First-principles data

r²SCAN run on VTiMg₃N₅ (space group P2₁) finished: K_0 = 140 GPa
r²SCAN+U run on TiAl₂MgO₆ (space group R3) finished: K_0 = 217 GPa
r²SCAN run on Na2TaNbO4 (space group P-6m2) finished: K_0 = 167 GPa
r²SCAN+rVV10 run on Cu₃CsSe₂ (space group C2/m) finished: K_0 = 45 GPa